At the B3LYP-D4/C-PCM with no outer waters level, [Pd(C3H2O4)(OH)(H2O)]- in aqueous media (square planar, singlet, ligand bound by 2 carboxyl O; ligand, in any protonation state: malonate) shows a shortest Pd–O(carboxyl) bond length of 2.006 Å, a Pd–O(ligand carboxyl) bond length (max.) of 2.039 Å, a Pd–OH bond length of 1.984 Å and a r(Pd–O_water) of 2.096 Å.